Within MACE-MPA-0 (machine-learned potential), ZnCdMgSe3 (P6_3mc, no. 186) (remark: without LO-TO splitting) is found to have an ω_max(Γ) of 294 cm-1.

The neutral point defect v_{Rb} (14-fold site) in Rb3As2 (C2/c, no. 15) (30-atom cell) was studied in HSE06, where its DOS within ~0.4 eV of EF equals 0.799 states/eV per atom.

the ZnSiO3 (010) surface (Pnc2, no. 30) (3.6 Å film) was studied in r2SCAN, where its E_vac − E_CBM equals 3.52 eV.

Within r2SCAN, Ir3Ca5O12 (P-62m, no. 189) is found to have a DOS within ~0.4 eV of EF of 0.501 states/eV per atom.